Calculated properties

| Compound | Space group | Functional | Calculated Eg [eV] |
|---|---|---|---|
| Sr₆Te₅Se | C2/m, #12 | HSE | 2.5 |